DFT results

With transition-state theory on rev-vdW-DF2//r2SCAN+rVV10, we obtain for the reaction Hf(NMe2)4 → C8H23HfN4* + H* (by C-H scission; Hf(NMe2)4 = tetrakis(dimethylamido)hafnium) at a full inhibitor layer of imidazole (bound by imidazole → C3H3N2* + ½ H2; 6.1 per nm²), less one molecule per cell, on pristine W(110) (1.48 nm² supercell, gas pressure 10 Pa) (remark: not checked against measurements; a product has no bond to the surface, and might desorb; assumes that the H is carried off; the inhibitors move aside, over an unknown barrier; with estimated vibrations) a log10(r_net / s⁻¹) per site at 150 °C, competing reactions neglected of -16.8, a log10(r_net / s⁻¹) per site at 250 °C, competing reactions neglected of -14.9 and a log10(r_net / s⁻¹) per site at 350 °C, competing reactions neglected of -13.6.

With transition-state theory on optB88-vdW//r2SCAN+rVV10, we obtain for the reaction O-H* + Mo(NtBu)2(NMe2)2 → O-Mo(NtBu)(NHtBu)(NMe2)2* (Mo(NtBu)2(NMe2)2 = bis(tert-butylimido)bis(dimethylamido)molybdenum) on amorphous-like RuO2 layer on Ru(0001) with 3.8 surface OH per nm² (modelling Ru's native oxide) (1.57 nm² supercell, gas pressure 10 Pa) (remark: r2SCAN+rVV10 missed its lab check on sticking probabilities; a structure isn't fully relaxed; includes a change of the surface's moments; its electronic state is in doubt; one patch of a glass that a learned potential made; the product can fall back, so it assumes a further step that takes 1 s; with estimated vibrations) a log10(r_net / s⁻¹) per site at 150 °C, competing reactions neglected of -5.3, a log10(r_net / s⁻¹) per site at 250 °C, competing reactions neglected of -4.4, a log10(r_net / s⁻¹) per site at 350 °C, competing reactions neglected of -3.7 and a log10(r_net / s⁻¹) per site at 450 °C, competing reactions neglected of -3.3.

Calculations on the reaction RuO4 → RuO3* + O* at a full inhibitor layer of octylphosphonic acid (bound by OctPO3H2 → PC8H18O3* + ½ H2; 5.7 per nm²), less one molecule per cell, on bare Ru(0001) (1.57 nm² cell, gas at 10 Pa) with transition-state theory on rev-vdW-DF2//r2SCAN+rVV10 (remark: not checked against measurements; a structure isn't fully relaxed; from a constrained structure, not a true saddle; other bonds change too; the adsorbed precursor is ionized, so this holds only at about one per cell; the reference layer relaxed to a lower form; the top may be a constrained point on the way into the layer; with estimated vibrations) yield a log10(r_net / s⁻¹) per site at 150 °C, competing reactions neglected of 4.3, a log10(r_net / s⁻¹) per site at 250 °C, competing reactions neglected of 4.3 and a log10(r_net / s⁻¹) per site at 350 °C, competing reactions neglected of 4.2.

With transition-state theory on rev-vdW-DF2//r2SCAN+rVV10, we obtain for the reaction O-H* + Hf(MeCp)2Me2 → O-Hf(MeCp)2Me* + CH4 (Hf(MeCp)2Me2 = dimethylbis(methylcyclopentadienyl)hafnium) on TiN(111), with a full layer of O in the places of the next N, and H on one O in three (1.62 nm² cell, gas at 10 Pa) (remark: this method missed its lab check on sticking probabilities; a higher saddle may lie on the way) a log10(r_net / s⁻¹) per site at 150 °C, competing reactions neglected of 1.4, a log10(r_net / s⁻¹) per site at 250 °C, competing reactions neglected of 0.9, a log10(r_net / s⁻¹) per site at 350 °C, competing reactions neglected of 0.5 and a log10(r_net / s⁻¹) per site at 450 °C, competing reactions neglected of 0.3.

Calculations on the reaction [C4H9S]* + Ru(tmm)(CO)3 → [C4H9S]Ru(tmm)(CO)2* + CO (Ru(tmm)(CO)3 = tricarbonyl(trimethylenemethane)ruthenium) at a full inhibitor layer of butanethiol (bound by BuSH + NH2* → C4H9S* + NH3; 3.4 per nm²), less one molecule per cell, on Si(100)-(2×1), with one NH2 and one H on each dimer, and every NH2 on the same side of the row (1.18 nm² cell, gas at 10 Pa) with transition-state theory on optB88-vdW//r2SCAN+rVV10 (remark: not checked against measurements; an unconfirmed saddle; the separated products may be too high; with estimated vibrations) yield a log10(r_net / s⁻¹) per site at 150 °C, competing reactions neglected of -12.1, a log10(r_net / s⁻¹) per site at 250 °C, competing reactions neglected of -9.8 and a log10(r_net / s⁻¹) per site at 350 °C, competing reactions neglected of -8.2.

Calculations on the reaction O-H* + InCp → O-In* + CpH (InCp = (cyclopentadienyl)indium) at a full inhibitor layer of (dimethylamino)trimethylsilane (bound by SiMe3(NMe2) + H* → SiC3H9* + C2H7N; 2.7 per nm²), less one molecule per cell, on OH-terminated amorphous Al2O3 (7.2 OH nm⁻²) (1.11 nm² supercell, gas pressure 10 Pa) with transition-state theory on r2SCAN+rVV10 (remark: not checked against measurements; one patch of a glass that a learned potential made; the slab has a lower form; with estimated vibrations) yield a log10(r_net / s⁻¹) per site at 150 °C, competing reactions neglected of 1.1, a log10(r_net / s⁻¹) per site at 250 °C, competing reactions neglected of 0.9 and a log10(r_net / s⁻¹) per site at 350 °C, competing reactions neglected of 0.8.

With transition-state theory on optB88-vdW//r2SCAN+rVV10, we obtain for the reaction [C6H6N]* + Hf(NMe2)4 → NMe2* + [C6H6N]Hf(NMe2)3* (Hf(NMe2)4 = tetrakis(dimethylamido)hafnium) at a full inhibitor layer of aniline (bound by aniline → C6H6N* + ½ H2; 3.9 per nm²), less one molecule per cell, on bare cubic TaN(100), distorted (1.54 nm² cell, gas at 10 Pa) (remark: not checked against measurements; an upper limit; from a constrained structure, not a true saddle; its electronic state is in doubt; the final products' energy is unknown; the ideal slab's distortion is peculiar to this cell; the true top may be higher; with estimated vibrations) a log10(r_net / s⁻¹) per site at 150 °C, competing reactions neglected of -29.2, a log10(r_net / s⁻¹) per site at 250 °C, competing reactions neglected of -25.3 and a log10(r_net / s⁻¹) per site at 350 °C, competing reactions neglected of -22.6.

With transition-state theory on ωB97M-V//r2SCAN+rVV10, we obtain for the reaction HfCl4 → HfCl3* + Cl* at a full inhibitor layer of 1,2-ethanedithiol (bound by ethanedithiol + OH* → C2H5S2* + H2O; 3.3 per nm²) on OH-terminated amorphous HfO2 (6.7 OH nm⁻²) (1.19 nm² supercell, gas pressure 10 Pa) (remark: not checked against measurements; one patch of a glass that a learned potential made; the product can fall back, so it assumes a further step that takes 1 s; with estimated vibrations) a log10(r_net / s⁻¹) per site at 150 °C, competing reactions neglected of -6.8, a log10(r_net / s⁻¹) per site at 250 °C, competing reactions neglected of -7.4 and a log10(r_net / s⁻¹) per site at 350 °C, competing reactions neglected of -8.3.

Calculations on the reaction Hf(NMe2)4 → Hf(NMe2)3* + NMe2* (Hf(NMe2)4 = tetrakis(dimethylamido)hafnium) on hydroxylated hexagonal La2O3(0001) (10.0 OH/nm²) (1.20 nm² supercell, gas pressure 10 Pa) with transition-state theory on ωB97M-V//r2SCAN+rVV10 (remark: r2SCAN+rVV10 missed its lab check on sticking probabilities; a lower path may exist; includes a rearrangement of the surface; the product can fall back, so it assumes a further step that takes 1 s; the slab has a lower form; the surface has many forms, and lower ones may exist; with estimated vibrations) yield a log10(r_net / s⁻¹) per site at 150 °C, competing reactions neglected of -7.6, a log10(r_net / s⁻¹) per site at 250 °C, competing reactions neglected of -7.1, a log10(r_net / s⁻¹) per site at 350 °C, competing reactions neglected of -9.3 and a log10(r_net / s⁻¹) per site at 450 °C, competing reactions neglected of -11.0.

With transition-state theory on rev-vdW-DF2//r2SCAN+rVV10, we obtain for the reaction O-[C5H13O2Si]* + HfCl4 → O-HfCl3* + [C5H13O2Si]Cl at a full inhibitor layer of trimethoxy(propyl)silane (bound by Si(nPr)(OMe)3 + H* → SiC5H13O2* + CH4O; 2.0 per nm²), less one molecule per cell, on a-WO3 with 4.1 OH/nm² (W native oxide model) (1.46 nm² supercell, gas pressure 10 Pa) (remark: not checked against measurements; a higher saddle may lie on the way; an unconfirmed saddle; one patch of a glass that a learned potential made; the by-product is still bonded; with estimated vibrations) a log10(r_net / s⁻¹) per site at 150 °C, competing reactions neglected of -16.7, a log10(r_net / s⁻¹) per site at 250 °C, competing reactions neglected of -12.1 and a log10(r_net / s⁻¹) per site at 350 °C, competing reactions neglected of -10.3.

With transition-state theory on rev-vdW-DF2//r2SCAN+rVV10, we obtain for the reaction Ru(tmm)(CO)3 → Ru(tmm)(CO)2* + CO (Ru(tmm)(CO)3 = tricarbonyl(trimethylenemethane)ruthenium) at a full inhibitor layer of 3-hexyne (bound by hexyne + H* → C6H11*; 2.7 per nm²) on amorphous MoO3, OH coverage 4.1 nm⁻² (native MoOx model) (1.46 nm² supercell, gas pressure 10 Pa) (remark: not checked against measurements; an unconfirmed saddle; one patch of a glass that a learned potential made; with estimated vibrations) a log10(r_net / s⁻¹) per site at 250 °C, competing reactions neglected of -15.2 and a log10(r_net / s⁻¹) per site at 350 °C, competing reactions neglected of -12.7.

With transition-state theory on r2SCAN+rVV10, we obtain for the reaction O-H* + Ru(EtCp)2 → O-Ru(EtCp)* + EtCpH (Ru(EtCp)2 = bis(ethylcyclopentadienyl)ruthenium) at a full inhibitor layer of (tert-butyl)(dimethylamino)dimethylsilane (bound by SiMe2(tBu)(NMe2) + H* → SiC6H15* + C2H7N; 2.1 per nm²), less one molecule per cell, on OH-terminated amorphous SiO2 (4.1 OH nm⁻²) (1.45 nm² supercell, gas pressure 10 Pa) (remark: not checked against measurements; a higher saddle may lie on the way; an unconfirmed saddle; one patch of a glass that a learned potential made; the slab has a lower form; with estimated vibrations) a log10(r_net / s⁻¹) per site at 150 °C, competing reactions neglected of -22.7, a log10(r_net / s⁻¹) per site at 250 °C, competing reactions neglected of -19.0 and a log10(r_net / s⁻¹) per site at 350 °C, competing reactions neglected of -16.4.

Calculations on the reaction [C2H3O2]* + HfCp2Me2 → Me* + [C2H3O2]Hf(C5H5)2Me* (HfCp2Me2 = bis(cyclopentadienyl)dimethylhafnium) at a full inhibitor layer of acetic acid (bound by AcOH → C2H3O2* + ½ H2; 6.7 per nm²) on pristine Cu(111) (1.48 nm² supercell, gas pressure 10 Pa) with transition-state theory on optB88-vdW//r2SCAN+rVV10 (remark: not checked against measurements; a product has no bond to the surface, and might desorb; with estimated vibrations) yield a log10(r_net / s⁻¹) per site at 150 °C, competing reactions neglected of -17.9, a log10(r_net / s⁻¹) per site at 250 °C, competing reactions neglected of -14.8 and a log10(r_net / s⁻¹) per site at 350 °C, competing reactions neglected of -12.8.

With transition-state theory on r2SCAN+rVV10, we obtain for the reaction PH2(tBu) → PH2* + tBu* (PH2(tBu) = (tert-butyl)phosphine) on Ge(100)-(2×1), with one H on each dimer atom (1.28 nm² cell, gas at 10 Pa) (remark: this method missed its lab check on sticking probabilities; a higher saddle may lie on the way; a lower path may exist; with estimated vibrations) a log10(r_net / s⁻¹) per site at 150 °C, competing reactions neglected of -35.1, a log10(r_net / s⁻¹) per site at 250 °C, competing reactions neglected of -28.4, a log10(r_net / s⁻¹) per site at 350 °C, competing reactions neglected of -23.9 and a log10(r_net / s⁻¹) per site at 450 °C, competing reactions neglected of -21.0.

Calculations on the reaction Ru(tmm)(CO)3 → Ru(tmm)(CO)2* + CO* (Ru(tmm)(CO)3 = tricarbonyl(trimethylenemethane)ruthenium) at a full inhibitor layer of butylphosphonic acid (bound by BuPO3H2 → PC4H10O3* + ½ H2; 5.4 per nm²), less one molecule per cell, on pristine Co(0001) (1.47 nm² supercell, gas pressure 10 Pa) with transition-state theory on rev-vdW-DF2//r2SCAN+rVV10 (remark: not checked against measurements; from a constrained structure, not a true saddle; the final products' energy is unknown; the inhibitors move aside, over an unknown barrier; the top may be a constrained point on the way into the layer; with estimated vibrations) yield a log10(r_net / s⁻¹) per site at 150 °C, competing reactions neglected of -49.3, a log10(r_net / s⁻¹) per site at 250 °C, competing reactions neglected of -40.1 and a log10(r_net / s⁻¹) per site at 350 °C, competing reactions neglected of -33.8.

With transition-state theory on optB88-vdW//r2SCAN+rVV10, we obtain for the reaction O-[C6H11]* + MoCl5 → O-MoCl4* + [C6H11]Cl* at a full inhibitor layer of 3-hexyne (bound by hexyne + H* → C6H11*; 2.8 per nm²), less one molecule per cell, on wurtzite CoO(0001) with 5.7 bridging OH per nm² (a model of cobalt's native oxide) (1.40 nm² cell, gas at 10 Pa) (remark: not checked against measurements; an unconfirmed saddle; its electronic state is in doubt; other bonds change too; this method nearly closes the oxide's gap; with estimated vibrations) a log10(r_net / s⁻¹) per site at 250 °C, competing reactions neglected of -9.2, a log10(r_net / s⁻¹) per site at 400 °C, competing reactions neglected of -4.2 and a log10(r_net / s⁻¹) per site at 550 °C, competing reactions neglected of -1.0.

With transition-state theory on HSE06-D3(BJ)//r2SCAN+rVV10, we obtain for the reaction Ge-H* + Ru(EtCp)2 → Ge-Ru(EtCp)* + EtCpH (Ru(EtCp)2 = bis(ethylcyclopentadienyl)ruthenium) on Si0.5Ge0.5(100), with OH on each dimer's Si and H on its Ge, on alternate sides of the row (1.22 nm² cell, gas at 10 Pa) (remark: r2SCAN+rVV10 missed its lab check on sticking probabilities; a lower path may exist; crowded by its periodic images; one random arrangement of the alloy) a log10(r_net / s⁻¹) per site at 150 °C, competing reactions neglected of -15.7, a log10(r_net / s⁻¹) per site at 250 °C, competing reactions neglected of -12.9, a log10(r_net / s⁻¹) per site at 350 °C, competing reactions neglected of -10.9 and a log10(r_net / s⁻¹) per site at 450 °C, competing reactions neglected of -9.5.

Calculations on the reaction [C4H9S]* + Si(NCO)4 → NCO* + [C4H9S]Si(NCO)3 at a full inhibitor layer of butanethiol (bound by BuSH → C4H9S* + ½ H2; 5.9 per nm²), less one molecule per cell, on pristine Mo(110) (1.54 nm² supercell, gas pressure 10 Pa) with transition-state theory on r2SCAN+rVV10 (remark: not checked against measurements; from a constrained structure, not a true saddle; the separated products may be too high; the top may be a constrained point on the way into the layer; with estimated vibrations) yield a log10(r_net / s⁻¹) per site at 150 °C, competing reactions neglected of -14.4, a log10(r_net / s⁻¹) per site at 250 °C, competing reactions neglected of -12.8 and a log10(r_net / s⁻¹) per site at 350 °C, competing reactions neglected of -11.7.

With transition-state theory on r2SCAN+rVV10, we obtain for the reaction Ru(tmm)(CO)3 → Ru(tmm)(CO)2* + CO* (Ru(tmm)(CO)3 = tricarbonyl(trimethylenemethane)ruthenium) at a full inhibitor layer of aniline (bound by aniline → C6H6N* + ½ H2; 3.4 per nm²), less one molecule per cell, on clean tungsten-terminated WC(0001) (0.88 nm² supercell, gas pressure 10 Pa) (remark: not checked against measurements; a higher saddle may lie on the way; a spectator ligand has slipped on or left its metal; the layer has a lower form; the product can fall back, so it assumes a further step that takes 1 s; with estimated vibrations) a log10(r_net / s⁻¹) per site at 150 °C, competing reactions neglected of 3.0, a log10(r_net / s⁻¹) per site at 250 °C, competing reactions neglected of 2.5 and a log10(r_net / s⁻¹) per site at 350 °C, competing reactions neglected of 1.7.

Calculations on the reaction Ru(dmbd)(CO)3 → Ru(dmbd)(CO)2* + CO (Ru(dmbd)(CO)3 = tricarbonyl(2,3-dimethylbutadiene)ruthenium) on amorphous Si2N2O functionalized with NH2 at 1.7/nm², OH at 3.4/nm² and NH at 3.4/nm² (1.18 nm² supercell, gas pressure 10 Pa) with transition-state theory on HSE06-D3(BJ)//r2SCAN+rVV10 (remark: r2SCAN+rVV10 missed its lab check on sticking probabilities; its edge-sharing tetrahedra may be unusually reactive; one patch of a glass that a learned potential made; the slab has a lower form) yield a log10(r_net / s⁻¹) per site at 150 °C, competing reactions neglected of -13.2, a log10(r_net / s⁻¹) per site at 250 °C, competing reactions neglected of -11.0, a log10(r_net / s⁻¹) per site at 350 °C, competing reactions neglected of -9.5 and a log10(r_net / s⁻¹) per site at 450 °C, competing reactions neglected of -8.3.

Calculations on the reaction Mo(CO)6 → Mo(CO)5* + CO at a full inhibitor layer of octylphosphonic acid (bound by OctPO3H2 + NH2* → PC8H18O3* + NH3; 4.3 per nm²), less one molecule per cell, on amorphous Si3N4 with surface densities of 4.3 NH2 and 4.3 NH per nm² (1.16 nm² supercell, gas pressure 10 Pa) with transition-state theory on HSE06-D3(BJ)//r2SCAN+rVV10 (remark: not checked against measurements; a structure isn't fully relaxed; from a constrained structure, not a true saddle; its edge-sharing tetrahedra may be unusually reactive; one patch of a glass that a learned potential made; the final products' energy is unknown; the reference layer relaxed to a lower form; the slab has a lower form; with estimated vibrations) yield a log10(r_net / s⁻¹) per site at 150 °C, competing reactions neglected of -68.6, a log10(r_net / s⁻¹) per site at 250 °C, competing reactions neglected of -55.6 and a log10(r_net / s⁻¹) per site at 350 °C, competing reactions neglected of -46.7.

With transition-state theory on optB88-vdW//r2SCAN+rVV10, we obtain for the reaction Si-H* + Hf(NEtMe)4 → Si-NEtMe* + HfH(NEtMe)3 (Hf(NEtMe)4 = tetrakis(ethylmethylamido)hafnium) on 4H-SiC(0001) slab with every top-layer silicon atom terminated by one hydrogen atom (1.56 nm² supercell, gas pressure 10 Pa) (remark: r2SCAN+rVV10 missed its lab check on sticking probabilities; a lower path may exist; on the hexagonally stacked one of this polytype's two terraces; with estimated vibrations) a log10(r_net / s⁻¹) per site at 150 °C, competing reactions neglected of -28.2, a log10(r_net / s⁻¹) per site at 250 °C, competing reactions neglected of -23.7, a log10(r_net / s⁻¹) per site at 350 °C, competing reactions neglected of -20.7 and a log10(r_net / s⁻¹) per site at 450 °C, competing reactions neglected of -18.5.

With transition-state theory on r2SCAN+rVV10, we obtain for the reaction Ru(tmm)(CO)3 → Ru(tmm)(CO)2* + CO* (Ru(tmm)(CO)3 = tricarbonyl(trimethylenemethane)ruthenium) at a full inhibitor layer of butanethiol (bound by BuSH → C4H9S* + H*; 4.4 per nm²) on bare NiSi(010), in the setting Pnma, whose b is the shortest axis (1.13 nm² cell, gas at 10 Pa) (remark: not checked against measurements; a by-product's leaving isn't counted; the product can fall back, so it assumes a further step that takes 1 s; the slab has a lower form; with estimated vibrations) a log10(r_net / s⁻¹) per site at 150 °C, competing reactions neglected of -32.6, a log10(r_net / s⁻¹) per site at 250 °C, competing reactions neglected of -29.4 and a log10(r_net / s⁻¹) per site at 350 °C, competing reactions neglected of -27.2.